{"compound": "a-InGaZnO (In:Ga:Zn = 2:1:1)", "system": "In atom (bonded to 7 O; 3.69 Å from the defect) at an O vacancy holding one H (charge +1; as H on metal; the missing O was bonded to 1 In and 2 Ga; nearest metals Ga at 1.7 Å, Ga at 2.2 Å, In at 2.3 Å, In at 3.0 Å and Zn at 3.4 Å)", "method": "LAK on r²SCAN geometries", "remark": "such values missed their lab check, which had only other elements; a learned potential made the glass; the sign means little, as η is near 1", "¹¹⁵In NMR quadrupolar coupling parameter C_Q [MHz]": -251}
{"compound": "elementary step MoO₂I₂* → MoO₂I* + I* on CH₃-covered Mo(321) with 7.2 preadsorbed CH₃ per nm²", "system": "simulation cell of 1.11 nm² in the surface plane", "method": "harmonic transition-state theory on RPBE//rev-vdW-DF2", "remark": "the layer rearranges into a higher form than its reference, and a lower one may exist; the search may have missed a lower arrangement of the layer; no saddle, and the path may rise further; may be too fast, as any rise to the separated fragments isn't counted", "lg(k_fwd/s⁻¹) at 200 °C": 3.8, "lg(k_fwd/s⁻¹) at 300 °C": 5.3, "lg(k_fwd/s⁻¹) at 400 °C": 6.4, "log10 of the unblocked reaction probability per gas-surface encounter at 300 °C (no blocking by the layer)": -6.6}
{"compound": "substrate-free TiO₂ film (tetragonal rutile, P42/mnm) with (110) orientation and 6 layers of cations", "system": "(2×1) surface supercell, unpassivated, 2 Ga_Ti + 1 V_O per 38 Å², dopants in the central layers", "method": "one-shot HSE06 on r²SCAN+rVV10 orbitals and geometries", "remark": "not checked against measurements; one-shot gaps come out too wide in this compound; the k-mesh can miss a band edge", "E_vac − E_CBM at the surface with the higher vacuum level [eV]": 4.82, "EA (lower-vacuum-level face) [eV]": 4.45, "calculated band gap (counting any surface states) [eV]": 3.61}
{"compound": "substitutional zinc on an tungsten site in a-W₃₉Si₂₃N₃₈", "system": "site-averaged", "method": "r²SCAN", "remark": "not checked against measurements; a learned potential made the glass; some hops don't start from their lowest state; sites were chosen for an easy hop of the host's atom", "migration barrier into a neighboring W vacancy [eV]": 0.59}
{"compound": "HfZrO4", "space_group": "Pc", "system": "La on Zr's site next to Y on Zr's site, polar orthorhombic phase, Hf and Zr in alternate (001) planes, charge -1, spin 1/2, about C1 symmetry, nucleus: Hf with 7 O at 2.03 to 2.26 Å, 2.06 Å from the atom with the most spin", "method": "HSE", "remark": "this charge is never the stable one; the isotropic part lacks core polarization", "¹⁷⁷Hf HFC principal value A_ii (lowest in magnitude) [MHz]": -25.0, "¹⁷⁷Hf A-tensor eigenvalue of intermediate magnitude [MHz]": -25.2, "hafnium-177 hyperfine interaction tensor eigenvalue farthest from zero [MHz]": -27.5}
{"compound": "adsorbate-free Ta (110) facet", "system": "surface Ta atom (bonded to H and 10 Ta; level with the adsorbate-free surface's top heavy atom) beside reacted SiMe2(NMe2)2 (split into C4H12NSi (on Ta), C2H5N (on Ta) and H (on Ta)), surface coverage 0.81 nm⁻²", "method": "r²SCAN+rVV10", "remark": "other products may be lower", "internuclear distance of the tantalum-hydrogen bond [Å]": 1.97, "d_min(Ta–Ta) [Å]": 2.79, "upper end of the Ta–Ta bond-length range [Å]": 3.29}
{"compound": "Zr-doped 2H-MoSe₂ (P63/mmc) with 4.17% of Mo sites substituted (6.7×10²⁰ cm⁻³)", "system": "non-SOC calculation, bulk layered phase, ordered array of charge-neutral dopants, undoped lattice constants from r2SCAN+rVV10", "method": "HSE06 on r²SCAN+rVV10 geometries", "remark": "not checked against measurements; its carriers are neither clearly free nor bound", "E_C(doped) − E_C(undoped) with the host cores aligned [eV]": 0.043, "CBM spectral weight [%]": 96, "Zr contribution to the conduction band minimum [%]": 0.3}
{"compound": "wurtzite aluminum nitride", "space_group": "P6₃mc, No. 186", "system": "hydrogen–lithium complex (Hᵢ–Li(Al)), charge 0, spin 1/2, about Cs symmetry, nucleus: H with 1 N at 1.01 Å and 1 Li at 1.83 Å, part of the defect, 2.77 Å from the atom with the most spin", "method": "HSE", "¹H HFC A_xx (principal value of smallest magnitude) [MHz]": -2.03, "¹H principal hyperfine coupling constant (intermediate in magnitude) [MHz]": -3.20, "¹H principal hyperfine coupling constant (largest in magnitude) [MHz]": 8.09}
{"compound": "H-terminated Si₀.₅Ge₀.₅(100)-(2×1), one H per dimer atom, with added O at 6.5 nm⁻²", "system": "recoil ejection of O from the surface, θ = 0° kick along the outward normal to O, anchored by 1 O-Ge and 1 O-Si bonds, 1.23 Å below the highest atom, 1.22 nm² cell, 0 K", "method": "r²SCAN molecular dynamics", "remark": "not checked against measurements; from the kinematics of one elastic head-on hit from behind, so not a sputtering threshold", "minimum He ion energy needed to transfer the threshold recoil energy [eV]": 17.3, "minimum Ne ion energy needed to transfer the threshold recoil energy [eV]": 11.3, "minimum Ar ion energy needed to transfer the threshold recoil energy [eV]": 13.6, "minimum Kr ion energy needed to transfer the threshold recoil energy [eV]": 20.6, "minimum Xe ion energy needed to transfer the threshold recoil energy [eV]": 28.7, "minimum incident electron energy to transfer the threshold recoil energy [keV]": 75.4}
{"compound": "the reaction SiHOC(CF3)(CHC(CF3)(O))* → SiOC(CF3)(CHC(CF3)(O))* + H* on Ir(100)", "method": "harmonic transition-state theory on RPBE//rev-vdW-DF2", "remark": "the barrier may be far too high, as the top wasn't joined to the reactant; no saddle, as the path falls straight to the products", "lg(k_fwd/s⁻¹) at 200 °C": 6.2, "lg(k_fwd/s⁻¹) at 300 °C": 7.4, "lg(k_fwd/s⁻¹) at 400 °C": 8.3, "log10 of the reverse rate constant in s⁻¹ at 300 °C, per site at unit coverages": 2.1}
{"compound": "single Ti adatom on Ni(111) with both in-plane lattice constants reduced by 1.5%", "method": "RPBE", "remark": "the same calculation in r2SCAN+rVV10 missed its lab check on metal adatoms", "E_ads (vs. isolated atom, negative = bound) [eV]": -4.889}
{"compound": "a Si dangling bond (backed by three N) with added H near the interface of Si3N4 on GaN(1-100)", "system": "4.5 Å into the amorphous Si3N4 from interface 1", "method": "HSE", "remark": "one site in one model; a lower structure may be missing; not checked against measurements", "E_bind of H (isolated-atom reference, positive = stable against loss of the atom), same charge +1 with and without the atom [eV]": 1.52, "E_bind of H (isolated-atom reference, positive = stable against loss of the atom), same charge 0 with and without the atom [eV]": 3.83, "energy gain upon attaching an isolated hydrogen atom with the electron chemical potential at the VBM of GaN [eV]": 2.43, "hydrogen binding energy referenced to the isolated atom (Fermi energy at the center of the GaN bandgap, positive if favorable) [eV]": 2.20, "binding energy with respect to free atomic hydrogen for a Fermi level at the GaN conduction-band edge (positive means favourable) [eV]": 3.80}
{"compound": "(101̄0)-oriented β-Si₃N₄ with surface concentrations of 4.5 × 10¹⁴ NH₂/cm² and 4.5 × 10¹⁴ NH/cm²", "system": "C atom (in C5H7O2, which has no bond to the surface; bonded to H and 2 C) of reacted acetylacetone (enol) (split into C5H7O2 (with no bond to the surface) and H (on N)), surface coverage 0.76 nm⁻²", "method": "PBEsol ΔSCF on r²SCAN+rVV10 geometries", "remark": "not checked against measurements; other products may be lower", "C 1s XPS chemical shift vs. C bonded to H and 2 C in the free acetylacetone (Hacac) molecule [eV]": -2.05}
{"compound": "zirconium (Zr)", "space_group": "P6₃/mmc, No. 194", "system": "substitutional Fe on the Zr site at a prismatic ⟨a⟩ edge dislocation, Burgers vector b = 1/3⟨11-20⟩, dislocation line ∥ [0001], glide plane (11̄00), defect spacing along the line 10.2 Å", "method": "GGA-PBEsol", "remark": "the same calculation in r2SCAN missed its lab check in other metals", "segregation energy to the dislocation, sign chosen so that positive means attraction [eV]": 1.24}
{"compound": "H₃O⁺-assisted aqueous reaction of H₃PO₄ with the low-k SiOCH model cluster Si(CH₃)₂(OH)-OSi(OH)₃ that breaks the Si–O bond", "system": "with 3 extra water molecules treated explicitly, 1 mol L⁻¹ preassembled etchant, via an associative pathway", "method": "LC-ωPBE-D3(BJ)/SMD//B3LYP-D4", "remark": "this method missed its lab check", "overall free-energy barrier ΔG‡ (25 °C, largest climb from the reactants or any earlier minimum) [kJ/mol]": 94.3, "decadic logarithm of the Eyring–Polanyi rate per bond in s⁻¹ at 25 °C with the pre-formed etchant complex at 1 mol dm⁻³": -3.7}
{"compound": "α-cristobalite SiO2(101) with 4.9 single silanols per nm²", "system": "etch step (*O)3Zr(OH) + HCl(g) → (*O)3ZrCl + H2O(g) (HCl replacing OH; Zr in place of the reacting Si atom), 1.63 nm² cell", "method": "HSE06-D3(BJ)//r²SCAN+rVV10", "remark": "not checked against measurements", "adsorption energy of the pre-reaction complex (negative if exothermic) [eV]": -0.54}
{"compound": "amorphous ternary oxide containing indium and zinc in a mole ratio of 1 to 2", "system": "Zn atom (neighbours O at 1.93, 1.94 and 1.95 Å; H at 1.65 Å; nearest metal In at 2.91 Å; 1.65 Å from the defect) at an O vacancy holding two H (charge +2; as one H on metal and a hydroxyl; the missing O was bonded to 2 In and 1 Zn; nearest metals Zn at 1.9 Å, In at 2.0 Å, In at 2.0 Å, In at 3.2 Å and Zn at 3.9 Å)", "method": "r²SCAN ΔSCF", "remark": "not checked against measurements; a learned potential made the glass; without the cell's charged background, about 0.2 eV higher per unit of positive charge", "XPS chemical shift ΔE_b of the Zn 2p level relative to its mean in the defect-free film [eV]": 0.36}
{"compound": "hydroxylated monoclinic HfO₂(1̄11) slab carrying 2.3 bridging and 2.3 terminal OH groups per square nanometer", "system": "band of the Hf-O stretch of OH bonded to two Hf (mixed with the bend of OH bonded to two Hf; the higher in wavenumber of 2 such; one mode per cell) at the reacting site after the step O-H* + HfCl4 → O-HfCl3* + HCl, lateral cell size 1.3 nm²", "method": "rev-vdW-DF2", "remark": "such values missed their lab check in r2SCAN+rVV10; the product may have lower forms; less sure, as it couples to atoms that were held", "ω_harm [cm^-1]": 592}
{"compound": "c-silicon", "system": "substitutional iridium (Ir(Si)), spin magnetic moments of 1 and 0 μB in charge states 0 and -1, respectively", "method": "HSE", "remark": "such barriers missed their lab check, and real ones can be far lower", "Marcus barrier height for electron trapping at the defect with charge 0 [eV]": 0.00, "Marcus barrier for hole capture in charge state -1 [eV]": 0.98}
{"compound": "Co(CO)3(NO) adsorbed on Al/Co-terminated CoAl(110) precovered with 17.6 Co per nm²", "system": "0.91 nm² cell", "method": "rev-vdW-DF2", "remark": "it may split as it lands", "shortest bond from adsorbate Co to surface Co [Å]": 2.35, "d(C_ads–Co_surf), shortest [Å]": 1.88, "d(O_ads–Co_surf), shortest [Å]": 1.98, "d(N_ads–Co_surf), shortest [Å]": 1.79, "d_max(Co-C) within the adsorbate [Å]": 1.92, "d_max(C-O) within the adsorbate [Å]": 1.29}
{"compound": "a shorted capacitor of polar (Pca21) HfO2 (001) between Mo(110) electrodes", "system": "8 cation planes thick, bcc Mo strained to fit the film, abrupt single-domain model, polarization counted from cubic fluorite, with 1/2 H added for each outermost cation at its top interface, polarized toward the top interface, planes counted from the interface that the polarization points away from", "method": "r²SCAN+rVV10", "remark": "not checked against measurements", "polar cation–anion off-centring along the film normal in cation layer 2 [Å]": 0.28, "polar cation–anion off-centring along the film normal in cation layer 3 [Å]": 0.30, "polar cation–anion off-centring along the film normal in cation layer 4 [Å]": 0.30, "polar cation–anion off-centring along the film normal in cation layer 5 [Å]": 0.30, "polar cation–anion off-centring along the film normal in cation layer 6 [Å]": 0.30, "polar cation–anion off-centring along the film normal in cation layer 7 [Å]": 0.31}
{"compound": "(0001) face of wurtzite-structure ZnO after hydroxylation, carrying 5.6 OH bridges per nm²", "system": "Ga atom (in CH3Ga; bonded to C, and to 3 O of the surface) of the adsorbed product of the step O-H* + O-GaMe2* → (O)2GaMe* + CH4 (earlier: GaMe3 binds at O-H and loses Me as CH4), surface coverage 0.92 nm⁻²", "method": "HSE06 ΔSCF on r²SCAN+rVV10 geometries", "remark": "its lab check passed, but had no case like this; the slab has an unscreened polarization field; the slab's own field lowers the top's lines by roughly 0.2 eV against the substrate's; its calibration, in a metal, may not carry over; the product may have lower forms", "E_B(Ga 2p3/2) (adsorbate-free surface E_vac = 0, calibrated to one experimental line) [eV]": 1119.92}
{"compound": "inward diffusion of C at the Si/Ti-terminated Ti5Si3(0001) surface", "system": "2.1 C atoms/nm², from its most stable site up to 2.15 Å deep to that 2.15 to 4.3 Å deep", "method": "rev-vdW-DF2 + harmonic transition-state theory", "remark": "not checked against measurements", "log₁₀[k(200 °C)/s⁻¹]": -25.2, "log₁₀[k(300 °C)/s⁻¹]": -18.5, "log₁₀[k(400 °C)/s⁻¹]": -13.8}
{"compound": "isolated SnO₂(110) slab of 2 cation planes built from the α-PbO₂-like Pbcn phase", "system": "bare slab, Miller indices for a 4.7 × 5.7 × 5.2 Å cell", "method": "one-shot HSE06 on r²SCAN+rVV10 orbitals and geometries", "remark": "not checked against measurements; the k-mesh can miss a band edge", "electron affinity from the bulk CBM, averaged over both surfaces [eV]": 5.77}
{"compound": "Li+Si co-substituted GaN in the zinc blende structure (cation site fractions: Li 2.08%, Si 4.17%)", "system": "stress-free, Ga₄₅Si₂LiN₄₈ SQS supercell, one configuration", "method": "r²SCAN", "remark": "not checked against measurements", "lattice parameter a [Å]": 4.486}
{"compound": "niobium diboride (NbB₂)", "space_group": "P6/mmm, No. 191", "system": "Oᵢ migration, rate-limiting transition state for 3D diffusion, O with 2 B and 3 Nb neighbors", "method": "r²SCAN", "remark": "the real crystal is probably full of vacancies, unlike this ideal one", "O Bader charge [e]": -1.30, "O Bader volume [Å3]": 7.6}
{"compound": "amorphous ternary oxide containing indium and gallium in a mole ratio of 3 to 1", "system": "In atom (with a share of the trapped electrons; neighbours O at 2.12, 2.26, 2.41, 2.46 and 2.53 Å; nearest metal Ga at 3.24 Å; 1.85 Å from the defect) at an O vacancy (charge 0; the missing O was bonded to 2 In and 1 Ga; nearest metals In at 1.9 Å, In at 2.1 Å, Ga at 2.1 Å, In at 3.4 Å and In at 3.5 Å)", "method": "LAK on r²SCAN geometries", "remark": "such values missed their lab check, which had only other elements; a learned potential made the glass; it may ionize in a larger cell", "¹¹⁵In NMR quadrupolar coupling parameter C_Q [MHz]": -115, "quadrupolar asymmetry": 0.72}
{"compound": "IrSi", "space_group": "Pnma", "system": "S trapped at a vacancy of Ir, S next to 4 Si and 1 Ir", "method": "r²SCAN", "S Bader charge [e]": -1.18, "S Bader volume [Å3]": 18.0}
{"compound": "gaseous In(NH2)3", "system": "name: triamidoindium", "method": "binary-encounter-Bethe (BEB) theory on Hartree-Fock orbitals with an ωB97M-V threshold", "remark": "this method missed its lab check", "maximum total electron ionization cross section σ_max [Å²]": 12.0}
{"compound": "4H-SiC(0001) surface with each topmost Si atom terminated by one H atom", "system": "etch step (*C)SiF3 + HF(g) → *CH + SiF4(g) (HF breaking the last Si-C back bond; once the site has reacted with 2 HF), periodic slab with a lateral area of 0.98 nm²", "method": "r²SCAN+rVV10", "remark": "on the hexagonally stacked one of this polytype's two terraces", "E_HOMO (slab, before reaction, vs. vacuum) [eV]": -6.46, "vacuum-aligned LUMO level of the starting slab [eV]": -3.65}
{"compound": "scission of surface-bound Hf(HCl)(NH)Cl₂ into surface-bound Hf(NH)Cl₂ and HCl on the Hf/N termination of HfN(100)", "method": "rev-vdW-DF2", "remark": "freeing the products takes more than this barrier; a reactant or product has no intact minimum; further bonds break past the saddle", "Hf–Cl distance in the transition state, breaking bond [Å]": 3.74, "absolute value of the transition-state imaginary frequency, frozen slab [cm^-1]": 57, "Bader charge on the adsorbate in the transition state (net) [e]": -0.72, "zero-point energy correction to the forward activation energy [eV]": 0.01}
{"compound": "initial complex formed between In(CH₃)₃ and CH₃SH in the gas phase before protolytic cleavage to In(CH₃S)(CH₃)₂ and CH₄", "system": "in the singlet electronic state", "method": "PW6B95-D3(BJ)//ωB97X-D3(BJ)", "remark": "not checked against measurements", "enthalpy minus the summed enthalpies of the isolated reactants, all at 298 K [kJ/mol]": -37.8}